First-principles data

HSE12s run on Ca4Sc6O13 in I-43m finished: CBM effective mass = 0.56 m_e
r²SCAN run on Cs2ZnF5 in P4/mmm, (001) in-plane biaxial strain of -2% finished: ΔE vs. the undeformed cell = 1.428 meV atom⁻¹, avg. in-plane stress (+ = tension) = -0.618 GPa
r²SCAN run on NbMoSi in Ima2 finished: electron-phonon resistivity at 300 K = 46 micro-ohm cm
GGA-PBEsol run on orthorhombic GdScO3, uniaxial [001] strain of -3% finished: maximum site-projected spin moment = 6.844 Bohr magnetons, ΔE vs. the undeformed cell = 7.304 meV atom⁻¹, uniaxial stress σ (positive in tension) = -6.132 GPa
GGA-PBEsol run on RuNiPt2 in Fm-3m, lattice parameters set to RuNiAl2 values finished: average nearest-neighbour interatomic distance = 2.529 Å, average Pt-site bond length (8 nearest neighbors) = 2.529 Å
GGA-PBEsol run on PbGe2Te3 in Cm, (001) in-plane biaxial strain of -2% (remark: doubtful) finished: static εr = 150
r²SCAN run on CuAl5O8 in F-43m (remark: doubtful) finished: orientationally averaged effective hole mass (harmonic average) = 7.282 m_e
DFT-LDA run on KMoCl6 in R-3 finished: magnetic moment = 0.1 Bohr magnetons per atom